- bare Ru(0001) slab, (1,3-cyclohexadiene)(p-cymene)ruthenium adsorbed on a full inhibitor layer of aniline (bound by aniline → C6H6N* + ½ H2; 1.9 per nm²), less one molecule per cell,, A = 1.57 nm² per cell: optB88-vdW//r2SCAN+rVV10 (remark: not checked against measurements; crowded by its periodic images) molecular adsorption energy (negative if bound) -2.13 eV
- non-crystalline InGaZnO4, Zn atom (bonded to 5 O; 3.54 Å from the defect) at an O vacancy holding one H (charge +1; as H on metal; the missing O was bonded to 1 In, 2 Ga and 1 Zn; nearest metals Ga at 1.9 Å, Zn at 2.1 Å, In at 2.3 Å, Ga at 2.5 Å and Ga at 2.9 Å): r²SCAN (remark: not checked against measurements; a learned potential made the glass; without the cell's charged background, about 0.2 eV higher per unit of positive charge; with the core hole its sign may differ) initial-state Zn 1s binding-energy shift (relative to its element's mean in the defect-free film) 0.27 eV, initial-state Zn 1s binding-energy shift (relative to the same atom without the defect) 0.37 eV
- few-layer WS2 (8 layers, stacked AbA/BcB/CaC/AbA/BcB/CaC/AbA/BcB), registry given bottom first, anions in caps: rev-vdW-DF2 (remark: not checked against measurements) valence band maximum relative to the vacuum above -5.453 eV, conduction band minimum relative to the vacuum above -4.603 eV
- hexagonal MoC (molybdenum monocarbide) (P-6m2), ruthenium diffusing by the vacancy mechanism, substitutional on the C site, paired with V_C: optB86b-vdW on r2SCAN geometries (remark: not checked against measurements; an upper bound; activation energies built on it missed their lab check) migration barrier (within the (001) plane) 3.01 eV, upper bound on the migration barrier (in all three dimensions) 4.49 eV, top of the highest hop in which the guest moves (above the lowest guest-vacancy pair) 1.10 eV
- monoclinic HfZrO4 (HZO) (Pc), V_O–H_i pair, polar orthorhombic phase, Hf and Zr in alternate (001) planes, charge -2, spin 1/2, on the O site with 1 Hf and 2 Zr at a mean 2.11 Å, about C1 symmetry, nucleus: Zr with 1 H at 2.10 Å and 6 O at 2.10 to 2.75 Å, 3.17 Å from the atom with the most spin: r2SCAN on HSE06 geometries (remark: not checked against measurements) quadrupole coupling eQVzz/h of ⁹¹Zr 28.0 MHz
- heterostructure of monolayer GaS on polar monolayer CuInP2S6, √3×√3 on 1×1 cells, rotated by 30°, the polar layer strained to fit, as the polar layer's dipole switches from away from GaS to toward it: rev-vdW-DF2 with spin-orbit coupling (remark: not checked against measurements) change in the mean electrostatic potential at GaS's atoms relative to the polar layer's 0.490 V
- wurtzite-structure GaN containing 8.33 at.% strontium and 8.33 at.% silicon relative to total cations, cell and ions relaxed to zero stress, single Ga40Sr4Si4N48 SQS cell: PBEsol (remark: not checked against measurements) lattice constant a 3.221 Å, lattice constant c 5.251 Å
- wurtzite GaN with La on 16.7% of the cation sites, (0001) film at +2% biaxial strain, one quasi-random Ga40La8N48 cell, uniform polarization reversal through the layered hexagonal structure: r2SCAN+rVV10 mean travel of the anions relative to the cations 1.198 Å, effective charge of an anion over its travel -3.05 e
- vacancy-compensated Ca-doped Hf0.5Zr0.5O2 (monoclinic, P21/c) with 3.12% Ca on cation sites and 1.56% vacancies on O sites, coherent with the (001) plane of the polar phase at +2% biaxial strain, in its own most stable orientation, one SQS supercell (Zr16Hf15CaO63): r2SCAN+rVV10 mean Born effective charge of Ca 2.53 e, mean Born effective charge of Hf 5.15 e, mean Born effective charge of Zr 5.23 e, mean Born effective charge of O -2.59 e
- substitutional N on the O site in amorphous Ga-Zn-O (Ga:Zn = 1:1), at an O position whose bonds measured 1.83 and 1.88 Å to Ga and 1.99 Å to Zn before the defect was introduced: r²SCAN (remark: a learned potential made the glass; not checked against measurements, and a related check on crystals missed; a single hole may be bound too weakly; one site in one model) effective correlation energy U 0.49 eV
- acac loss from adsorbed SiI2OC(CH3)(CHC(CH3)(O)), giving acac* + SiI2*, on Co/Si-terminated CoSi(100), acac: acetylacetonate: harmonic transition-state theory on r2SCAN+rVV10//rev-vdW-DF2 (remark: the same calculation in rev-vdW-DF2 missed its lab check on barriers; the barrier may be too low, as DFT didn't follow the whole path; the slab's lower magnetic state isn't used) log10 of the backward rate constant in s⁻¹ (300 °C, per site at unit coverages) 3.9
- TiCl4 adsorbed on fluorinated MgO(111), with 13.1 bridging F per nm², intact molecule, surface coverage 1.09 nm^-2: r2SCAN+rVV10 net Bader charge on the adsorbate 0.02 e, vacuum level shift on adsorption 0.02 eV
- amorphous HfO2 surface with an OH density of 6.7 nm⁻², diethyl sulfide adsorbed, lateral cell area 1.19 nm², under 10 Pa of gas: transition-state theory on optB88-vdW//r2SCAN+rVV10 (remark: not checked against measurements; one patch of a glass that a learned potential made) log10 of the equilibrium fractional coverage by the intact molecule, ignoring reactions (250 °C) -1.4
- Si(111) with one H bonded to every outermost Si atom, etch step (*Si)3SiH + H2O(g) → (*Si)3Si(OH) + H2(g) (H2O replacing H), surface area of 1.15 nm² per cell: r2SCAN+rVV10 (remark: this method missed its lab check on barriers) activation barrier (from the adsorbed state) 1.49 eV, transition-state energy (relative to the separated reactants) 1.39 eV, reverse barrier (from the adsorbed products) 2.03 eV, overall barrier (largest rise from any state to a later one, desorption included) 1.49 eV
- bare W(110) slab, reaction C4H9* → C4H8 + H* at a full inhibitor layer of butanethiol (bound by BuSH → C4H9* + S* + ½ H2; 2.7 per nm²), A = 1.48 nm² per cell: transition-state theory on rev-vdW-DF2//r2SCAN+rVV10 (remark: r2SCAN+rVV10 missed its lab check on layers' densities and losses) Arrhenius activation energy of the forward reaction (250 °C) 0.17 eV, log10 of the rate constant of the forward reaction in s⁻¹ (250 °C) 11.6, log10 of the reverse rate constant in s⁻¹ (250 °C) 11.0, Arrhenius activation energy of desorption of the gaseous product (250 °C) 1.09 eV, log10 of the rate constant of desorption of the gaseous product in s⁻¹ (250 °C) 7.9
- otherwise H-covered Ge(110), band of the rock of GeH3 bonded to Ge (2 modes per cell) at the reacting site after the step GeH4(g) → GeH3* + H* (at two bonded surface atoms (bare Ge and bare Ge)), 1.4 nm² cell: PBEsol (remark: not checked against measurements; the product may have lower forms) infrared intensity (per cell, field normal to the surface) 1.7 km/mol
- wurtzite AlN with Si on 18.8% of the cation sites and compensating vacancies on 6.25% of the cation sites, stress-free, one quasi-random Al36Si9N48 cell: r2SCAN+rVV10 longitudinal sound speed along c at open circuit 10.80 km/s
- aqueous [Ce(HO2)3(H2O)4]⁺, roughly bicapped square antiprismatic, singlet, ligand bound by 3 O and 3 OH, protonated at coordinated O ×3; ligand, in any protonation state: peroxide: B3LYP-D4/C-PCM with no outer waters bond length from Ce to the ligand's O 2.224 Å, shortest bond length from Ce to the ligand's OH 2.542 Å, longest bond length from Ce to the ligand's OH 2.558 Å, shortest bond length from Ce to water 2.566 Å, longest bond length from Ce to water 2.594 Å
- H interstitial in a stack of monoclinic HfO2(010) between two W(110) electrodes, in monoclinic HfO2, 10.2 Å from the outermost electrode plane at interface 2, 9.4×10¹³ cm⁻²: HSE06 (remark: one site in one model; only one void was searched; not checked against measurements) formation energy at the electrode's Fermi level (against H2 molecules) 1.38 eV
- supported Al_6 cluster on bare α-Al2O3(0001), lowest-lying isomer found, unreacted with the support: PBEsol (remark: the same calculation in r2SCAN+rVV10 missed its lab check; a cluster changed between flat and heaped in this method; the flat form isn't level) binding energy per atom against isolated adatoms (positive if bound) 0.58 eV, energy to detach one atom as an isolated adatom 0.76 eV, energy per atom relative to the bulk metal 0.49 eV, binding energy per atom against free atoms (positive if bound) 3.32 eV, energy to split into adsorbed clusters of 4 and 2 atoms 1.53 eV, energy to split into adsorbed clusters of 3 and 3 atoms 1.65 eV
- an isolated pair of neutral Mo and Rh atoms, lowest electronic state found, relative to the separate atoms: scalar-relativistic MP2 (remark: not checked against measurements) interaction energy (0.45 Å apart) 3744.9 eV, interaction energy (0.5 Å apart) 2725.6 eV, interaction energy (0.6 Å apart) 1551.7 eV, interaction energy (0.7 Å apart) 917.6 eV, interaction energy (0.8 Å apart) 535.1 eV, interaction energy (0.9 Å apart) 311.7 eV
- wurtzite GaN doped with 8.33% Lu on the cation sites, (0001) film, εxx = εyy = -3%, single SQS cell (Ga44Lu4N48): LDA (remark: not checked against measurements) longitudinal sound speed along c at open circuit 7.72 km/s
- gas-phase negative ion formation via e⁻ + HfCl3(OAc) → HfCl2(OAc) + Cl⁻: PBE0-D3(BJ)//ωB97X-D3(BJ) (remark: not checked against measurements) thermochemical threshold energy at 0 K 1.63 eV
- gas-phase reaction SiH3(OSiH3) → SiH2 + SiH3(OH): r2SCAN-D4//PBE0-D3(BJ) (remark: not checked against measurements) reaction enthalpy at 298 K 344.3 kJ/mol